Computed values

## GaSc$_{4}$GeC$_{2}$ [P-6m2, hexagonal], (11-20) surface, film thickness 8.2 Å
HSE06 results
theoretical band gap: 0.00 eV